a niobium adatom on rhodium (111) was studied in transition-state theory on RPBE with PBEsol's prefactor (remark: the same calculation in r2SCAN+rVV10 missed its lab check on barriers), where its adatom hop rate per path along the easy diffusion direction at 25 °C equals 2.2e+06 s⁻¹, its adatom hop rate per path along the easy diffusion direction at 100 °C equals 3.7e+07 s⁻¹, its adatom hop rate per path along the easy diffusion direction at 250 °C equals 9.3e+08 s⁻¹ and its adatom hop rate per path along the easy diffusion direction at 400 °C equals 5.6e+09 s⁻¹.
a single Co adatom on Al(111) with Mo in a quarter of its top layer was studied in transition-state theory on PBEsol (remark: not checked against measurements; the adatom is metastable, as it's lower once it enters or rearranges the surface; the adatom is partly embedded, or the surface buckles under it; functionals disagree on its spin; the added element's arrangement is assumed), where its adatom hop rate per path along the easy diffusion direction at 25 °C equals 2.9e-10 s⁻¹, its adatom hop rate per path along the easy diffusion direction at 100 °C equals 8.9e-06 s⁻¹, its adatom hop rate per path along the easy diffusion direction at 250 °C equals 1.2 s⁻¹ and its adatom hop rate per path along the easy diffusion direction at 400 °C equals 790 s⁻¹.